Simulation summary

Cu$_4$TiTeS$_3$ in Cm, monoclinic / DFT-HSE06 / mean distance from S to its 5 nearest neighbours 2.348 Å / mean distance from Te to its 5 nearest neighbours 2.605 Å